First-principles data

A Zn atom (bonded to 4 O; 3.18 Å from the defect) at interstitial H (charge -1; as H on metal; nearest metals Zn at 1.6 Å, Zn at 1.8 Å, In at 2.7 Å, Zn at 3.2 Å and Zn at 3.6 Å) in amorphous phase of InGaZnO4 (270 K/ps quench) was studied in LAK on r2SCAN geometries (remark: such values missed their lab check; a learned potential made the glass; the structure isn't a minimum in HSE06; usually not the lowest form at this charge), where its C_Q (e²qQ/h) of ⁶⁷Zn equals 27.9 MHz.